HISS + transition-state theory with r²SCAN prefactors run on interstitial H in amorphous InGaZnO4 of low density (5.24 g/cm³), 168-atom sample no. 5 (remark: a learned potential made the glass; the activation energy is too high, to judge by measurements) finished: log10 of the defect diffusion coefficient in cm²/s at 100 °C, with the Fermi level at the CBM and trapping at charge -1 = -19.0, log10 of the defect diffusion coefficient in cm²/s at 200 °C, with the Fermi level at the CBM and trapping at charge -1 = -15.1, log10 of the defect diffusion coefficient in cm²/s at 300 °C, with the Fermi level at the CBM and trapping at charge -1 = -12.6, log10 of the defect diffusion coefficient in cm²/s at 400 °C, with the Fermi level at the CBM and trapping at charge -1 = -10.9
HISS + transition-state theory with r²SCAN prefactors run on V_O in a-In-Ga-Zn-O (In:Ga:Zn = 3:1:2), 168-atom sample no. 7 (remark: a learned potential made the glass; not checked against measurements; the highest saddle's energy is only estimated) finished: log10 D (cm²/s) at 100 °C, q = +2 = -26.5, log10 D (cm²/s) at 200 °C, q = +2 = -21.0, log10 D (cm²/s) at 300 °C, q = +2 = -17.4, log10 D (cm²/s) at 400 °C, q = +2 = -14.9
HSE06 (relaxed in HSE06) + transition-state theory with r²SCAN prefactors run on an O vacancy in amorphous Ga-Zn oxide (Ga:Zn = 2:1), 168-atom sample no. 7 (remark: a learned potential made the glass; not checked against measurements; corrected for the glass's own relaxation) finished: log10 of the defect diffusion coefficient in cm²/s at 100 °C, with the Fermi level at the CBM and trapping at charge 0 = -25.7, log10 of the defect diffusion coefficient in cm²/s at 200 °C, with the Fermi level at the CBM and trapping at charge 0 = -20.6, log10 of the defect diffusion coefficient in cm²/s at 300 °C, with the Fermi level at the CBM and trapping at charge 0 = -17.3, log10 of the defect diffusion coefficient in cm²/s at 400 °C, with the Fermi level at the CBM and trapping at charge 0 = -15.0
DD-PBE0 + transition-state theory with r²SCAN prefactors run on H interstitial in 3:1:1 (In:Ga:Zn) amorphous In-Ga-Zn oxide, 168-atom sample no. 6 (remark: a learned potential made the glass; the activation energy is too high, to judge by measurements) finished: log10 D (cm²/s) at 100 °C, q = +1 = -21.0, log10 D (cm²/s) at 200 °C, q = +1 = -16.9, log10 D (cm²/s) at 300 °C, q = +1 = -14.3, log10 D (cm²/s) at 400 °C, q = +1 = -12.5
DD-PBE0 + transition-state theory with r²SCAN prefactors run on interstitial H in amorphous In-Ga-Zn oxide (In:Ga:Zn = 5:1:6), mean over samples (remark: a learned potential made the glass; the activation energy is too high, to judge by measurements) finished: log10 D (cm²/s) at 100 °C, q = +1 = -15.9, log10 D (cm²/s) at 200 °C, q = +1 = -12.9, log10 D (cm²/s) at 300 °C, q = +1 = -10.9, log10 D (cm²/s) at 400 °C, q = +1 = -9.5
HSE06 + transition-state theory with r²SCAN prefactors run on H interstitial in 3:2:1 (In:Ga:Zn) amorphous In-Ga-Zn oxide, 174-atom sample no. 5 (remark: a learned potential made the glass; the activation energy is too high, to judge by measurements) finished: log10 D (cm²/s) at 100 °C, q = +1 = -14.8, log10 D (cm²/s) at 200 °C, q = +1 = -12.0, log10 D (cm²/s) at 300 °C, q = +1 = -10.3, log10 D (cm²/s) at 400 °C, q = +1 = -9.2
DD-PBE0 + transition-state theory with r²SCAN prefactors run on oxygen vacancy in amorphous In–Ga–O (In:Ga = 1:5), 180-atom sample no. 2 (remark: a learned potential made the glass; not checked against measurements) finished: log10 of the defect diffusion coefficient in cm²/s at 100 °C, with the Fermi level at the CBM and trapping at charge 0 = -36.7, log10 of the defect diffusion coefficient in cm²/s at 200 °C, with the Fermi level at the CBM and trapping at charge 0 = -29.3, log10 of the defect diffusion coefficient in cm²/s at 300 °C, with the Fermi level at the CBM and trapping at charge 0 = -24.5, log10 of the defect diffusion coefficient in cm²/s at 400 °C, with the Fermi level at the CBM and trapping at charge 0 = -21.1
HSE06 + transition-state theory with r²SCAN prefactors run on oxygen vacancy in amorphous In–Zn–O (In:Zn = 1:2), 156-atom sample no. 5 (remark: a learned potential made the glass; not checked against measurements; the highest saddle's energy is only estimated) finished: log10 D (cm²/s) at 100 °C, q = +2 = -15.6, log10 D (cm²/s) at 200 °C, q = +2 = -12.6, log10 D (cm²/s) at 300 °C, q = +2 = -10.7, log10 D (cm²/s) at 400 °C, q = +2 = -9.3
r²SCAN + transition-state theory run on interstitial H in amorphous In-Ga-Zn oxide (In:Ga:Zn = 1:3:6), 154-atom sample no. 8 (remark: a learned potential made the glass; the activation energy is too high, to judge by measurements) finished: log10 D (cm²/s) at 100 °C, q = +1 = -17.2, log10 D (cm²/s) at 200 °C, q = +1 = -13.8, log10 D (cm²/s) at 300 °C, q = +1 = -11.5, log10 D (cm²/s) at 400 °C, q = +1 = -10.0
HSE06 + transition-state theory with r²SCAN prefactors run on an O vacancy in amorphous In-Ga-Zn oxide (In:Ga:Zn = 1:4:1), 174-atom sample no. 7 (remark: a learned potential made the glass; not checked against measurements) finished: log10 of the defect diffusion coefficient in cm²/s at 100 °C, with the Fermi level at the CBM and trapping at charge 0 = -25.4, log10 of the defect diffusion coefficient in cm²/s at 200 °C, with the Fermi level at the CBM and trapping at charge 0 = -20.3, log10 of the defect diffusion coefficient in cm²/s at 300 °C, with the Fermi level at the CBM and trapping at charge 0 = -17.1, log10 of the defect diffusion coefficient in cm²/s at 400 °C, with the Fermi level at the CBM and trapping at charge 0 = -14.8
HISS + transition-state theory with r²SCAN prefactors run on interstitial H in amorphous Ga-Zn-O with an Ga/Zn atomic ratio of 1/5, 150-atom sample no. 1 (remark: a learned potential made the glass; the activation energy is too high, to judge by measurements; the highest saddle's energy is only estimated) finished: log10 D (cm²/s) at 100 °C, q = +1 = -20.3, log10 D (cm²/s) at 200 °C, q = +1 = -16.2, log10 D (cm²/s) at 300 °C, q = +1 = -13.6, log10 D (cm²/s) at 400 °C, q = +1 = -11.7
r²SCAN + transition-state theory run on oxygen vacancy in amorphous In–Ga–O (In:Ga = 1:2), 180-atom sample no. 7 (remark: a learned potential made the glass; not checked against measurements) finished: log10 D (cm²/s) at 100 °C, q = +2 = -25.1, log10 D (cm²/s) at 200 °C, q = +2 = -20.1, log10 D (cm²/s) at 300 °C, q = +2 = -16.9, log10 D (cm²/s) at 400 °C, q = +2 = -14.6
HISS + transition-state theory with r²SCAN prefactors run on oxygen vacancy in amorphous Ga–Zn–O (Ga:Zn = 1:1), 162-atom sample no. 8 (remark: a learned potential made the glass; not checked against measurements) finished: log10 D (cm²/s) at 100 °C, q = +2 = -33.8, log10 D (cm²/s) at 200 °C, q = +2 = -26.5, log10 D (cm²/s) at 300 °C, q = +2 = -21.9, log10 D (cm²/s) at 400 °C, q = +2 = -18.6
HSE06 + transition-state theory with r²SCAN prefactors run on V_O in a-In-Ga-Zn-O (In:Ga:Zn = 4:2:3), 168-atom sample no. 2 (remark: a learned potential made the glass; not checked against measurements) finished: log10 of the defect diffusion coefficient in cm²/s at 100 °C, with the Fermi level at the CBM and trapping at charge 0 = -17.0, log10 of the defect diffusion coefficient in cm²/s at 200 °C, with the Fermi level at the CBM and trapping at charge 0 = -13.6, log10 of the defect diffusion coefficient in cm²/s at 300 °C, with the Fermi level at the CBM and trapping at charge 0 = -11.4, log10 of the defect diffusion coefficient in cm²/s at 400 °C, with the Fermi level at the CBM and trapping at charge 0 = -9.9
DD-PBE0 + transition-state theory with r²SCAN prefactors run on H interstitial in 1:3:2 (In:Ga:Zn) amorphous In-Ga-Zn oxide, 168-atom sample no. 6 (remark: a learned potential made the glass; the activation energy is too high, to judge by measurements) finished: log10 of the defect diffusion coefficient in cm²/s at 100 °C, with the Fermi level at the CBM and trapping at charge -1 = -20.8, log10 of the defect diffusion coefficient in cm²/s at 200 °C, with the Fermi level at the CBM and trapping at charge -1 = -16.5, log10 of the defect diffusion coefficient in cm²/s at 300 °C, with the Fermi level at the CBM and trapping at charge -1 = -13.7, log10 of the defect diffusion coefficient in cm²/s at 400 °C, with the Fermi level at the CBM and trapping at charge -1 = -11.8
HISS + transition-state theory with r²SCAN prefactors run on oxygen vacancy in amorphous In–Ga–O (In:Ga = 3:1), 180-atom sample no. 6 (remark: a learned potential made the glass; not checked against measurements; corrected for the glass's own relaxation) finished: log10 of the defect diffusion coefficient in cm²/s at 300 °C, with the Fermi level at the CBM and trapping at charge 0 = -12.7